{"compound": "Re₈CuSi₅", "space_group": "P4/mmm", "method": "r2SCAN meta-GGA", "shear modulus [GPa]": 145, "Young's modulus E [GPa]": 376}
{"compound": "BSF", "space_group": "P6₃mc", "method": "r2SCAN+rVV10", "shear modulus [GPa]": 32, "Young's modulus E [GPa]": 78}
{"compound": "orthoferrite SmFeO₃", "method": "r2SCAN+U", "shear modulus [GPa]": 88, "Young's modulus E [GPa]": 228}
{"compound": "BaPdP₂O₇", "space_group": "C2/c", "method": "r2SCAN+rVV10", "shear modulus [GPa]": 19, "Young's modulus E [GPa]": 48}
{"compound": "MgNiP₂O₇", "space_group": "P1", "method": "r2SCAN+U", "shear modulus [GPa]": 60, "Young's modulus E [GPa]": 154}
{"compound": "CuGaTeSe", "space_group": "Cc", "method": "r2SCAN+rVV10", "shear modulus [GPa]": 30, "Young's modulus E [GPa]": 78}
{"compound": "Cs4KTlTi2O7", "space_group": "P21", "method": "r2SCAN meta-GGA", "shear modulus [GPa]": 9.8, "Young's modulus E [GPa]": 25.7}
{"compound": "PmCu2BS4", "space_group": "P3121", "method": "r2SCAN meta-GGA", "shear modulus [GPa]": 47, "Young's modulus E [GPa]": 121}